bare zinc-blende ZnS(110), surface Zn atom (bonded to 2 S, and to O of the adsorbate; 0.4 Å below the adsorbate-free surface's top heavy atom; one of 2 alike) beside reacted O3 (split into 3 × O (on S and Zn)), coverage 0.82 × 10¹⁴ cm⁻² by r²SCAN+rVV10 (remark: other products may be lower) => d_min(Zn–S) 2.24 Å, longest Zn–S bond length 2.25 Å, Zn–O(ads) bond length 1.96 Å